First-principles data

Formula	Symmetry	Functional	Thermal expansion along c at 300 K by a learned potential [10⁻⁶/K]
Cr2Ni3B4	Immm	a learned potential, quasi-harmonic to first order, on a structure that the potential relaxed and DFT didn't	6.8
LaTeBr	P4/nmm, no. 129	a learned potential, quasi-harmonic to first order, on a structure that the potential relaxed and DFT didn't	13.2
Nd4N3S	Pm-3m	a learned potential, quasi-harmonic to first order, on a structure that the potential relaxed and DFT didn't	16.0
NdNi2As2	P4/nmm	a learned potential, quasi-harmonic to first order, on a structure that the potential relaxed and DFT didn't	4.3